DFT results

Calculations on the (11-20) surface of Ti4C3Bi [R-3m] (6.3 Å film) with HSE06 yield a calculated E<sub>gap</sub> of 0.00 eV.

With r2SCAN, we obtain for the (110) facet of L21 InPd<sub>2</sub>Mn (4.5 Å film) an electron work function of 4.40 eV.

Calculations on the neutral In vacancy (site 3 of 4) in In<sub>8</sub>Ag<sub>4</sub>Eu [C2/m] (26-atom cell) with HSEsol yield an electronic DOS in a window of about ±0.4 eV centered on the Fermi energy of 0.302 states/eV per atom, an electron spin polarization in an energy window around E<sub>F</sub> of 0.65 %, a net spin magnetisation per cell of 14.23 Bohr magnetons and a largest local spin magnetic moment μ<sub>spin</sub> of 7.013 Bohr magnetons.

With r2SCAN, we obtain for an As-on-Pb substitution in PbAu<sub>2</sub>Yb<sub>2</sub> [P4/mbm] (1 in 6) a lattice constant a of 8.066 Å, a lattice constant c of 3.666 Å, an avg. dopant–NN distance (14 neighbors) of 3.380 Å and a volume change per atom of -1.192 %.